Calculated properties

We ran DFT (LDA) on a hafnium-for-tantalum substitution in TaMo₄ (I4/m, #87) (site fraction 1/5) and found that its electronic DOS in a window of about ±0.4 eV centered on the Fermi energy is 0.524 states/eV per atom.
When a gallium-for-silicon substitution (12-fold site) in C49-TiSi₂ (Ga doping level: 25%) is calculated with DFT (LDA), the electronic DOS in a window of about ±0.4 eV centered on the Fermi energy is 0.332 states/eV per atom.
When NaCl-type SnAs is calculated with WC, the electronic DOS in a window of about ±0.4 eV centered on the Fermi energy is 0.381 states/eV per atom.
We ran DFT-PBE on Ag substituting for In in Ti2InC (P63/mmc) (25% Ag) and found that its electronic DOS in a window of about ±0.4 eV centered on the Fermi energy is 0.504 states/eV per atom.